With SevenNet-l3i5 (machine-learned potential), we obtain for In substituting for Sn in alpha-SnO (P4/nmm) (1 in 16) (remark: doubtful: it includes the strain energy of another functional's geometry) a ΔE_sub of 0.22 eV.

Calculations on substitutional gallium on the tin site (Ga(Sn)) in SnGeBr2I2 (#10) (1 of 4 replaced) with PET-MAD-S 1.6 (machine-learned potential) (remark: doubtful: it includes the strain energy of another functional's geometry) yield a ΔE_sub of 0.61 eV.